Simulation summary

## amorphous 2:3:1 indium-gallium-zinc oxide, Ga atom (bonded to 5 O; 3.93 Å from the defect) at an O vacancy (charge 0; the missing O was bonded to 1 In, 2 Ga and 1 Zn; nearest metals In at 1.6 Å, Ga at 1.7 Å, Ga at 2.3 Å, Zn at 2.8 Å and Ga at 3.4 Å)
r²SCAN results
remark: such values missed their lab check; a learned potential made the glass
nuclear quadrupole coupling constant C_Q of ⁷¹Ga: -13.2 MHz
quadrupolar asymmetry parameter ηQ: 0.67

## lone Ni adatom at a square-microfaceted A step on Ti(0001)
PBEsol results
remark: the same calculation in r2SCAN+rVV10 missed its lab check on metal adatoms
adsorption energy at the base of the step, with respect to an isolated atom (negative means binding): -6.111 eV